DFT results

crystal & space group & system & expt. & functional & remark & result \\
\hline
GeP2O6F2 & P-3, No. 147 & - & - & r²SCAN+D3(BJ) & - & conduction-band effective mass 0.76 m0 \\
Sb2O3 & P21/m & at 6 GPa & - & r²SCAN+D3(BJ) & - & longest Sb–X distance (X = first-shell neighbor) 2.014 Å; ΔV/V -14.48 % \\
Ni5Fe & P4/mmm, No. 123 & - & - & rMS-RPBEl & - & net magnetization 1.02 Bohr magnetons per atom \\
ZnHg3S2Te2 & P3m1, No. 156 & on the lattice of Cd3ZnS2Te2 & - & DFT-PBEsol & - & Hill shear modulus 13.39 GPa; Hill-averaged Young's modulus 37.28 GPa; single-crystal elastic constant C11 76.25 GPa; single-crystal elastic constant C12 48.54 GPa; single-crystal elastic constant C13 42.29 GPa; single-crystal elastic constant C33 99.53 GPa \\
Ga2O3 & Pnma, No. 62 & on the lattice of Sc2O3 & unstrained Ga2O3 (β, C2/m): smallest direct gap = 4.9 eV (ARPES) & mBJ & - & computed minimum direct band gap 3.182 eV \\
GaV3C & Cmcm, No. 63 & at 1.5 GPa & - & rSCAN & - & computed energy gap 0.00 eV \\
Ni9Hf2Mg & P4/mmm, No. 123 & - & - & BEEF-vdW & doubtful: it includes the strain energy of another functional's geometry & formation energy -0.37 eV atom⁻¹ \\
3C-SiC & F-43m, No. 216 & - & - & non-SCC DFTB (tight binding) & - & energy relative to the P63mc phase -5.36 meV atom⁻¹ \\